Simulation summary

HSE gives SrMn2P2 (Pnma) a computed direct band gap of 1.88 eV.